Calculated properties

hybrid DFT (HSE06) gives CdZn5Se4Te2 [P31m] (-0.8% biaxial strain in the (0001) plane) a calculated direct band gap of 1.901 eV, a strain energy of 1.345 meV/atom and a direction-averaged in-plane stress σip (positive for tension) of -0.915 GPa.